Computed values

compound & space group & system & theory & remark & result \\
\hline
Mg₂TiSn & #123 & - & vdW-DF3-opt2 & - & average DOS within approximately ±0.2 eV of the Fermi level 0.619 states/eV per atom; mean magnitude of the group velocity on the Fermi surface 3.745 10⁵ m/s \\
YPd₂Ge₂ & #139 & - & optB88-vdW & - & average DOS within approximately ±0.2 eV of the Fermi level 0.527 states/eV per atom \\
ReMo₂Se₂Te₄ & #187 & - & LDA & - & average DOS within approximately ±0.2 eV of the Fermi level 0.290 states/eV per atom \\
MgZr₃Pt₂CuAl₂ & #38 & - & r2SCAN & - & average DOS within approximately ±0.2 eV of the Fermi level 0.344 states/eV per atom \\
ordered Sn₀.₂₅Si₀.₂₅Ge₀.₅ & #160 & under biaxial strain of +3% in the (0001) plane & GAM & - & average DOS within approximately ±0.2 eV of the Fermi level 0.072 states/eV per atom; strain energy 16.59 meV atom⁻¹; average in-plane stress (tensile positive) 3.355 GPa \\
PrFe₂ & #227 & - & PBEsol & doubtful & average DOS within approximately ±0.2 eV of the Fermi level 2.354 states/eV per atom; electron spin polarization in an energy window around E_F -72.07 %; largest single-site spin moment (m_max) 1.923 Bohr magnetons \\
Ta2NbWRu2 & Cmmm & -1.5% uniaxial strain along [001] & optB88-vdW & - & average DOS within approximately ±0.2 eV of the Fermi level 0.732 states/eV per atom \\
Ca2PdAgP2 & P-6m2 & on the lattice of Ca2PdCuP2 & HSEsol+SOC & - & average DOS within approximately ±0.2 eV of the Fermi level 0.138 states/eV per atom \\
NiCu₃In₂ & #164 & under biaxial strain of +1.2% in the (101̄0) plane & LDA (VWN) & - & average DOS within approximately ±0.2 eV of the Fermi level 0.306 states/eV per atom \\
AgNiSn & #129 & - & SCAN & - & average DOS within approximately ±0.2 eV of the Fermi level 0.569 states/eV per atom \\
TaNbMoNi & #216 & - & r2SCAN & - & average DOS within approximately ±0.2 eV of the Fermi level 1.125 states/eV per atom; mean magnitude of the group velocity on the Fermi surface 3.190 10⁵ m/s; ħω_p (directional average) 5.497 eV; direction-averaged resistivity scaling figure of merit (ρ_0λ) 6.471 10⁻¹⁶ Ω m² \\
copper gallium selenide (CuGaSe₂) & #156 & - & HSEsol & - & average DOS within approximately ±0.2 eV of the Fermi level 0.053 states/eV per atom \\
Ca₂ZnNi₂ & #71 & under biaxial strain of -0.8% in the (100) plane & MS2 & - & average DOS within approximately ±0.2 eV of the Fermi level 0.494 states/eV per atom \\
W₂CSi & #26 & with the lattice vectors of Ti₂CSi & r²SCAN+D3(BJ) & - & average DOS within approximately ±0.2 eV of the Fermi level 0.474 states/eV per atom \\
Mg₃ZrAu₄ & #229 & with the lattice vectors of Mg₃ZrIr₄ & MS-PBEl & - & average DOS within approximately ±0.2 eV of the Fermi level 0.475 states/eV per atom \\
Au₄Ag₂ZnCd & #139 & - & r²SCAN+SOC & - & average DOS within approximately ±0.2 eV of the Fermi level 0.278 states/eV per atom \\